DFT results

Compound	Symmetry	System	Method	Electronic DOS in a window of about ±0.2 eV centered on the Fermi energy [states/eV per atom]
NbCuSn	Pnma, no. 62	(010)-oriented surface, 7.8 Å film	DFT (r2SCAN)	0.506